Calculated properties

When orthorhombic BaCu2Ge (Pmmn, No. 59) is calculated with DFT (r2SCAN), the formation energy is -0.30 eV atom⁻¹.
We ran PBE0 on α-CsCl (Pm-3m) and found that its formation energy is -2.08 eV atom⁻¹. In experiments on CsCl (Pm-3m), the formation enthalpy is -106.6 kcal/mol (298 K).
We ran r2SCAN+rVV10 on Si2Te3 (P-31m) and found that its formation energy is 0.00 eV atom⁻¹. When Si2Te3 (P-31c) is measured, the formation enthalpy is -18.3 kcal/mol (mass spectrometry of vapour).
When cubic NiAl2 (Fm-3m, No. 225) is calculated with DFT (r2SCAN), the formation energy is -0.45 eV atom⁻¹.
When monoclinic ordered NiGe0.25Si0.75 (P2_1/m, No. 11) is calculated with DFT (r2SCAN), the formation energy is -0.41 eV atom⁻¹.
When tetragonal Cs2HgGeTe4 (I-42m, No. 121) is calculated with r2SCAN+rVV10, the formation energy is -0.66 eV atom⁻¹.
When Rh2O3 (R-3c) is calculated with DFT (r2SCAN), the formation energy is -0.89 eV atom⁻¹. As measured, Rh2O3 (phase not stated) has a formation enthalpy of -383 kJ/mol (298 K).
We ran DFT (r2SCAN) on Sc5S2 (C2/c) and found that its formation energy is -1.12 eV atom⁻¹.
We ran DFT (r2SCAN) on Y2Rh3Ga9 (Cmcm) and found that its formation energy is -0.77 eV atom⁻¹.
We ran DFT (r2SCAN) on tetragonal Ra3GaSbO7 (I4mm, No. 107) and found that its formation energy is -2.37 eV atom⁻¹.
When rhombohedral magnesium zirconate (R-3, No. 148) is calculated with DFT (r2SCAN), the formation energy is -3.36 eV atom⁻¹.
When cubic Lu3Au3Sb4 (I-43d, No. 220) is calculated with hybrid DFT (HSE06), the formation energy is -0.82 eV atom⁻¹.
When La2C2Se (C2/c) is calculated with hybrid DFT (HSE06), the formation energy is -1.06 eV atom⁻¹.
We ran DFT (r2SCAN) on Be2SnSiAs4 (I-4) and found that its formation energy is -0.26 eV atom⁻¹.
When kesterite-type Ag2ZnGeS4 is calculated with r2SCAN+rVV10, the formation energy is -0.47 eV atom⁻¹. When Ag2ZnGeS4 (phase not stated) is measured, the formation enthalpy is -448.9 kJ/mol (298.15 K, from equilibrium with GeS, Ge and ZnS, extrapolated from about 500 K, EMF of galvanic cells).
When Ti2VGe2 (P4/mbm) is calculated with DFT (r2SCAN), the formation energy is -0.61 eV atom⁻¹.
When monoclinic strontium cobalt tungstate (C2/m, No. 12) is calculated with r2SCAN+U, the formation energy is -2.63 eV atom⁻¹.
We ran DFT (r2SCAN) on CoOs3 (I4/mmm) and found that its formation energy is 0.57 eV atom⁻¹.
We ran DFT (r2SCAN) on rhombohedral BiAlO3 (R3c, No. 161) and found that its formation energy is -2.27 eV atom⁻¹.
We ran DFT (r2SCAN) on tetragonal NdFeCoSi2 (I-4m2, No. 119) and found that its formation energy is -0.59 eV atom⁻¹.
We ran DFT (r2SCAN) on tetragonal Zn3MnS4 (I-42m, No. 121) and found that its formation energy is -1.00 eV atom⁻¹.
When ErZnAl (P63/mmc) is calculated with DFT (r2SCAN), the formation energy is -0.50 eV atom⁻¹.
We ran DFT (r2SCAN) on AuSi (Cmcm) and found that its formation energy is -0.01 eV atom⁻¹.
When tetragonal Ti4NbIn3 (I4/mmm, No. 139) is calculated with DFT (r2SCAN), the formation energy is -0.23 eV atom⁻¹.
When monoclinic AgNiF5 (C2/c, No. 15) is calculated with r2SCAN+U, the formation energy is -1.65 eV atom⁻¹.
When LiNbO3-type lithium tantalate is calculated with r2SCAN+rVV10, the formation energy is -2.98 eV atom⁻¹. Measurements on it find a formation enthalpy of -1419.2 kJ/mol (hexagonal, 298 K).
We ran DFT (r2SCAN) on YTiPd (P4/nmm) and found that its formation energy is -0.48 eV atom⁻¹.
We ran r2SCAN+rVV10 on monoclinic CuNb2Te4 (Pm, No. 6) and found that its formation energy is -0.45 eV atom⁻¹.
When Ta2W (I4/mmm) is calculated with DFT (r2SCAN), the formation energy is -0.08 eV atom⁻¹.
We ran hybrid DFT (HSE06) on monoclinic Ca2NdTaO6 (P2_1, No. 4) and found that its formation energy is -3.25 eV atom⁻¹.
We ran DFT (r2SCAN) on monoclinic BaAuO2 (C2/m, No. 12) and found that its formation energy is -1.63 eV atom⁻¹.
We ran HSEsol on rhombohedral SmAgO2 (R-3m, No. 166) and found that its formation energy is -2.30 eV atom⁻¹.